AlCd2GaIn2O8 (R3m) / MACE-MPA-0 (machine-learned potential) (remark: doubtful: the cell and its end members may not have kept one structure) / ΔE_mix vs. R3m CdInAlO4 and R3m CdInGaO4 1.588 meV/atom